DFT results

formula & system & theory & remark & result \\
\hline
zinc-blende ZnS(110) with 1 ML of H₂S (one per surface Zn), one third dissociated to SH + H & reaction S-H* + Si2Cl6 → S-Si(SiCl3)Cl2* + HCl (first ligand exchange; SiCl3 = trichlorosilyl), surface cell area 1.22 nm² & RPBE//r2SCAN+rVV10 & not checked against measurements; the reference surface relaxed to a lower form & energy of adsorption before reaction, with negative values for bound states 0.48 eV; E_rxn (separated products vs. separated reactants) 0.61 eV; energy of the separated products relative to the separated reactants, at the best site found 0.42 eV; reaction energy to the adsorbed product state, referenced to the separated reactants, before desorption 0.82 eV; desorption energy of the gas-phase product -0.20 eV \\
amorphous In-Zn oxide (In:Zn = 1:3) & O atom (bonded to 3 In and 1 Zn at 2.07 to 2.26 Å), defect-free, quenched sample 6 & r2SCAN with semicore states & such values missed their lab check; a learned potential made the glass & electric quadrupole coupling constant C_Q of the O-17 nucleus -2.29 MHz \\
AlN (P63mc) with Ge on 1.39% of the Al sites (6.7×10²⁰ cm⁻³) & periodic array of neutral dopants, at the undoped r2SCAN lattice, no spin-orbit coupling & r2SCAN & not checked against measurements & calculated average energy above E_v of the dopant-induced gap band in the majority-spin channel 3.87 eV; calculated bottom of the majority-spin impurity band in the band gap, measured from the valence band maximum 3.76 eV; calculated energy above E_v of the top of the majority-spin impurity band in the band gap 3.90 eV; in-gap impurity band filling (majority spin) 100 %; Ge character of the majority-spin in-gap impurity band 34 %; total projected weight on Ge's neighbors of the in-gap impurity states in the majority spin channel 50 % \\
added Ir atom in a-SrTiO₃ & in the +2 charge state, mean over the most stable site of each cell & r2SCAN & this method missed its lab check; a learned potential made the glass & separation of the iridium atom from its closest neighbor 1.96 Å \\